First-principles data

Compound	Space group	Theory	Remark	Enthalpy of formation [eV per atom]
Cu3In	P63/mmc, #194	SevenNet-l3i5 (machine-learned potential)	-	0.0
RuOs3Te4Se4	C2/m	DFT (PBEsol)	-	-0.2
Sn4Hg2S3Te3	Pm, #6	HSE06 hybrid DFT	-	-0.3
Y3Ir2RhZn3	P-62m, #189	PET-OMAD-S (machine-learned potential)	-	-0.7
Mg2Hf2Pt4SbAs3	C2, #5	mBEEF	doubtful: it includes the strain energy of another functional's geometry	-1.0
ScInW2O8	P-3m1, #164	r2SCAN meta-GGA	-	-2.5
Sc2NbVO8	Amm2, #38	r2SCAN meta-GGA	-	-3.2
BaSr3Zr2S4Te4	Amm2, #38	HSE06 hybrid DFT	-	-1.8
CaTiN2	Pmmn, #59	PET-OMAD-S (machine-learned potential)	-	-1.6
Sr2CaPbS4	P2/m	DFT-LDA	doubtful: it includes the strain energy of another functional's geometry	-1.9
Pt2CuZn	I4/mmm, #139	PET-MAD-S 1.6 (machine-learned potential)	-	-0.4
BaSrAu2AsP	C2221, #20	PET-MAD-S 1.6 (machine-learned potential)	-	-1.0